Calculated properties

At the LAK on r2SCAN geometries level, the F-43m SiGe host with thallium incorporated at 1.56% of the silicon lattice positions (3.7×10²⁰ cm⁻³) (chemically ordered alloy, periodic neutral impurities, r2SCAN lattice of the undoped host, spin-orbit coupling neglected) (remark: not checked against measurements) shows an E_VBM − E_F of 0.167 eV and a CBM position above E_F of 1.122 eV. According to LAK on r2SCAN geometries, cubic BN (F-43m) doped with Be on 1.56% of the B sites (1.3×10²¹ cm⁻³) (without spin-orbit coupling, periodic arrangement of neutral dopant atoms, undoped bulk r2SCAN cell dimensions) (remark: not checked against measurements) has a hole Fermi energy E_v − E_F of the undoped host at equal hole density in the rigid-band approximation of 0.207 eV and a D(E_F) for rigid bands of the pure host at matched hole density of 9.7e+21 per eV per cm³. According to TASK on r2SCAN+rVV10 geometries, hexagonal 2H-MoSe2 (P63/mmc) with Mo sites 4.17% occupied by V (6.7×10²⁰ dopants/cm³) (non-SOC calculation, bulk layered phase, ordered array of charge-neutral dopants, undoped lattice constants from r2SCAN+rVV10) (remark: not checked against measurements) has a hole Fermi energy E_v − E_F of the undoped host at equal hole density in the rigid-band approximation of 0.305 eV and a D(E_F) for rigid bands of the pure host at matched hole density of 3.7e+21 per eV per cm³. According to DFT (r2SCAN), the F-43m GaSb host with cadmium incorporated at 1.56% of the gallium lattice positions (2.7×10²⁰ cm⁻³) (periodic doping, neutral charge state, lattice vectors held at pristine r2SCAN+rVV10 values, SOC off) (remark: not checked against measurements) has a Fermi energy measured down from the top of the valence band in the dopant-free host with as many holes and a uniform neutralizing background of 0.163 eV. At the DFT (r2SCAN) level, cubic BN (F-43m) doped with C on 3.12% of the N sites (2.7×10²¹ cm⁻³) (regular array of uncharged dopant atoms, r2SCAN-optimized cell of the undoped host, site point group -43m, spin-orbit effects omitted) (remark: not checked against measurements; another form is close in energy, and other methods may prefer it) shows a Fermi energy measured down from the top of the valence band in the dopant-free host with as many holes and a uniform neutralizing background of 0.319 eV. According to TASK on r2SCAN geometries, BP (F-43m) with Mg on 3.12% of the B sites (1.3×10²¹ cm⁻³) (periodic array of neutral dopants, at the undoped r2SCAN lattice, no spin-orbit coupling) (remark: not checked against measurements) has an E_VBM − E_F of 0.299 eV and a CBM position above E_F of 1.555 eV. At the LAK on r2SCAN geometries level, the F-43m AlAs host with beryllium incorporated at 1.56% of the aluminum lattice positions (3.4×10²⁰ cm⁻³) (without spin-orbit coupling, periodic arrangement of neutral dopant atoms, undoped bulk r2SCAN cell dimensions) (remark: not checked against measurements) shows an E_VBM − E_F of 0.091 eV and a CBM position above E_F of 2.236 eV. At the HSE06 on r2SCAN geometries level, BAs:Mg (F-43m, [Mg] = 1.1×10²¹ cm⁻³, 3.12% of the B sublattice) (without spin-orbit coupling, periodic arrangement of neutral dopant atoms, undoped bulk r2SCAN cell dimensions) (remark: not checked against measurements) shows a Fermi energy measured down from the top of the valence band in the dopant-free host with as many holes and a uniform neutralizing background of 0.392 eV.